Calculated properties

| crystal | symmetry | method | incompressibility [GPa] | expt. |
|---|---|---|---|---|
| HfGeSe | P4/nmm | r2SCAN+rVV10 | 122 | - |
| MgSnP2 | I-42d | r2SCAN | 63 | - |
| Cs12Ag5BiAuTa5Te22Se2 | C2 | r2SCAN+rVV10 | 15 | - |
| tetragonal strontium tungstate | - | r2SCAN+rVV10 | 78 | bulk modulus 64 GPa |
| Ti7Ta2Sn2C6As2 | P2/m | r2SCAN | 174 | - |
| Pt2NiGa | I4/mmm | r2SCAN | 217 | - |
| Ba3GeO | Im-3 | r2SCAN+rVV10 | 43 | - |
| MnW7Se15Br | Cm | r2SCAN+rVV10 | 48 | - |
| KCo20As6 | P-3m1 | r2SCAN | 117 | - |
| Ir2Si3S3 | R-3 | r2SCAN | 148 | - |
| Zn3Ga2GeSe4S4 | P-4 | r2SCAN+rVV10 | 52 | - |
| CrRuRh2InAs12 | P-1 | r2SCAN | 117 | - |